α-quartz SiO₂ (No. 154), B–N defect pair (BSi–NO), charge +1, C1 symmetry, local vibrational mode: the 2nd highest of 3; PBEsol at r²SCAN's lattice (remark: its lab check passed, but had no case like this; may lie within the host's longitudinal optical band); harmonic wavenumber 1275 cm^-1
beta-Si₃N₄ (No. 176), C–Mg defect pair (CSi–MgSi), charge -2, C1 symmetry, local vibrational mode: the 3rd highest of 3 found about its light atoms, mostly of atoms other than the defect's C, in a phonon gap; HSE06 at r²SCAN's lattice (remark: its lab check passed, but had no case like this; further local modes may be missing); harmonic wavenumber 781 cm^-1
Si, O–O defect pair (Oᵢ–Oᵢ), charge 0, Cs symmetry, local vibrational mode: the 3rd highest of 4; HSE06 at r²SCAN's lattice; harmonic mode frequency ω (64-site supercell, Brillouin zone sampled at one point) 718 cm^-1
corundum (Al₂O₃), N–vacancy defect pair (NO–VAl), charge +4, C1 symmetry, local vibrational mode: the 3rd highest of 3, mainly a stretch of O-N; RPBE at r²SCAN's lattice (remark: its lab check passed, but had no case like this); harmonic wavenumber 886 cm^-1